First-principles data

Calculations on Re3N (P-6m2) with PBEsol with spin–orbit coupling yield a resistivity at 300 K (a) of 17 μΩ cm and a resistivity at 300 K (c) of 11 μΩ cm.
With r²SCAN, we obtain for D88 pentamolybdenum trisilicide a resistivity at 300 K (a) of 92 μΩ cm and a resistivity at 300 K (c) of 49 μΩ cm. Experimentally, Mo5Si3 (I4/mcm) has a resistivity of 45.9 μΩ cm (298 K).
Calculations on ScHfB4 (P6/mmm) with r²SCAN yield a resistivity at 300 K (a) of 7.2 μΩ cm and a resistivity at 300 K (c) of 8.0 μΩ cm.
Calculations on ordered TiGe0.5Si0.5 (Amm2) with r²SCAN yield a resistivity at 300 K (a) of 22 μΩ cm, a resistivity at 300 K (b) of 26 μΩ cm and a resistivity at 300 K (c) of 30 μΩ cm.
Calculations on PdAu2Zn2 (R-3m) with r²SCAN yield a resistivity at 300 K (a) of 7.6 μΩ cm and a resistivity at 300 K (c) of 15 μΩ cm.
Calculations on Pd2PtAg (Cmmm) with r²SCAN yield a resistivity at 300 K (a) of 9.2 μΩ cm, a resistivity at 300 K (b) of 10 μΩ cm and a resistivity at 300 K (c) of 7.1 μΩ cm.
Calculations on TaW3 (P4/mmm) with PBEsol with spin–orbit coupling yield a resistivity at 300 K (a) of 4.6 μΩ cm and a resistivity at 300 K (c) of 4.4 μΩ cm.
With r²SCAN, we obtain for YCuGe (P6_3/mmc) a resistivity at 300 K (a) of 37 μΩ cm and a resistivity at 300 K (c) of 130 μΩ cm.
With r²SCAN, we obtain for Tm2Pd2Pb (P4/mbm) a resistivity at 300 K (a) of 32 μΩ cm and a resistivity at 300 K (c) of 17 μΩ cm.
Calculations on Co5Pt4 (I4/mmm) with PBEsol yield a resistivity at 300 K (a) of 6.1 μΩ cm and a resistivity at 300 K (c) of 6.0 μΩ cm.
Calculations on YTe2 (P4/nmm) with PBEsol with spin–orbit coupling yield a resistivity at 300 K (a) of 20 μΩ cm and a resistivity at 300 K (c) of 490 μΩ cm.
Calculations on Sc5Ge3S (P6_3/mcm) with r²SCAN yield a resistivity at 300 K (a) of 110 μΩ cm and a resistivity at 300 K (c) of 98 μΩ cm.